Simulation summary

Ta(CH3CH(CH2)CH3)F4* on Al-terminated Al3Ta(110); rev-vdW-DF2; nearest-neighbour distance from adsorbate Ta to surface Ta 2.72 Å; closest Ta(ads)–Al(surf) contact 2.95 Å; closest F(ads)–Al(surf) contact 1.81 Å; r(Ta–C) within the adsorbate 2.21 Å; r_max(C–C), adsorbate-internal bonds 1.54 Å; largest Ta-F bond length inside the adsorbate 2.18 Å